First-principles data

Compound; System; Method; Remark; Core-level C 1s binding-energy shift (relative to C bonded to 3 H and N in gaseous Mo(NtBu)2(NMe2)2) [eV]
am-SiO2 with a surface OH concentration of 4.1 per nm²; "C atom (in C12H31MoN4; bonded to 3 H and N; one of 4 alike) of reacted Mo(NtBu)2(NMe2)2 (turned into C12H31MoN4 (with H from the slab, on O)), coverage 0.34 per nm²"; PBEsol ΔSCF on r²SCAN+rVV10 geometries; "not checked against measurements; one small patch, and a learned potential made the glass; the surface is metastable, as it has a lower form; other products may be lower"; -0.05